Calculated properties

We ran r2SCAN+rVV10 on BeSe(110) with a HoTl(110) overlayer and found that its shortest interfacial contact distance is 2.67 angstrom and its interface dipole barrier is -0.709 eV. When the SrBi2O4(100)/SiC(110) [F-43m] heterojunction is calculated with r2SCAN+rVV10 with HSE06 band edges, the valence band offset Ev(SrBi2O4) − Ev(SiC) is -0.894 eV and the conduction band offset Ec(SrBi2O4) − Ec(SiC) is 0.416 eV.